Calculated properties

r²SCAN gives AlSi [#139] a magnetic moment of 0.00 μB/atom.
r2SCAN+DMFT at 600 K with a fixed double counting, paramagnetic predicts that Mn3MoSiTa [#186] (double counting: fixed, bands: r2scan, kelvin: 600) has a paramagnet's gap by DMFT of 0.0 eV, a paramagnet's largest lasting local moment along one axis by DMFT of 0.93 μB and a largest instantaneous local moment along one axis by DMFT of 2.13 μB.
r2SCAN+U+rVV10 gives CoInTeO5 [P21] a largest atomic moment of 2.62 μB and a lead of parallel spins over the best other order of -6.9 meV per magnetic atom.
r2SCAN+rVV10 gives O5WZr [#2] a density of 6.97 g/cm³, an energy above competing phases of 37 meV/atom and a cohesive energy of 7.01 eV/atom.
r2SCAN+rVV10 predicts that MnPo2 [P-3m1] has a depth of a free layer's highest filled level below the vacuum's of 4.59 eV, a step in the vacuum level across a free layer of 0.00 eV, a calculated excess of a free layer's band gap over the crystal's of 0.00 eV, a net moment of a free layer of 25.0 μB per nm² and an exfoliation energy of 27.7 meV/Å².
HSE06 predicts that lanthanum disilicate (La2Si2O7) [#62] has a calculated band gap of 6.80 eV.
r2SCAN+U gives CsFe3O11W2 [#150] a density of 5.01 g/cm³ and an energy above competing phases of 161 meV/atom.
r²SCAN gives Mn3FeSi6 [Pcc2] (remark: the magnetic order is undecided) a largest atomic moment of 2.24 μB, a magnetisation of 0.00 T and a size of the spin polarisation at Fermi level of 0.00 %.